Simulation summary

r2SCAN+rVV10 gives LaAgSnSe3 in P21/m a gravimetric heat capacity at constant volume (298 K) of 0.242 J g⁻¹ K⁻¹.

r2SCAN predicts that PtP₂O₆ in #53 has a gravimetric heat capacity at constant volume (298 K) of 0.392 J g⁻¹ K⁻¹.

r2SCAN gives magnesium cadmium zinc oxide (Mg₁₄CdZnO₁₆) in #47 a gravimetric heat capacity at constant volume (298 K) of 0.784 J g⁻¹ K⁻¹.

r2SCAN gives ZrGe₂O₆ in #15 a gravimetric heat capacity at constant volume (298 K) of 0.486 J g⁻¹ K⁻¹.

r2SCAN predicts that Ba2Zn2AsPO in Cm has a gravimetric heat capacity at constant volume (298 K) of 0.311 J g⁻¹ K⁻¹.

r2SCAN predicts that YF3 in P-3c1 has a gravimetric heat capacity at constant volume (298 K) of 0.582 J g⁻¹ K⁻¹.

r2SCAN predicts that In3PO4 in P63 has a gravimetric heat capacity at constant volume (298 K) of 0.353 J g⁻¹ K⁻¹.

r2SCAN gives magnesium sulfide (MgS) in #186 a gravimetric heat capacity at constant volume (298 K) of 0.773 J g⁻¹ K⁻¹.

r2SCAN gives strontium indium gallium oxide (Sr₂InGaO₅) in #36 a gravimetric heat capacity at constant volume (298 K) of 0.419 J g⁻¹ K⁻¹.

r2SCAN predicts that gallium oxide (Ga₂O₃) in #194 has a gravimetric heat capacity at constant volume (298 K) of 0.496 J g⁻¹ K⁻¹.

r2SCAN+rVV10 predicts that Ag2SiTe3 in Cc has a gravimetric heat capacity at constant volume (298 K) of 0.227 J g⁻¹ K⁻¹.

r2SCAN predicts that La₂NHTe in #119 has a gravimetric heat capacity at constant volume (298 K) of 0.231 J g⁻¹ K⁻¹.

r2SCAN gives gallium oxide (GaO) in #71 a gravimetric heat capacity at constant volume (298 K) of 0.463 J g⁻¹ K⁻¹.

r2SCAN+rVV10 predicts that AtCl₃ in #36 has a gravimetric heat capacity at constant volume (298 K) of 0.300 J g⁻¹ K⁻¹.

r2SCAN+rVV10 predicts that barium silver neptunium sulfide (Ba₂Ag₂NpS₅) in #12 has a gravimetric heat capacity at constant volume (298 K) of 0.265 J g⁻¹ K⁻¹.

r2SCAN+rVV10 gives ZnSnSbP in #9 a gravimetric heat capacity at constant volume (298 K) of 0.275 J g⁻¹ K⁻¹.